We ran r2SCAN+rVV10 on AgLiS (space group C2/m) and found that its magnetization M is 0.00 μ_B/atom.
We ran r2SCAN+U+rVV10 on I6MnTh (space group P-31m) and found that its magnetization M is 0.00 μ_B/atom.
When B4LuRu4 (space group P4_2/nmc) is calculated with DFT-PBE, the magnetization M is 0.00 μ_B/atom.
We ran DFT-r2SCAN on Pd2In (space group Pnma) and found that its magnetization M is 0.00 μ_B/atom.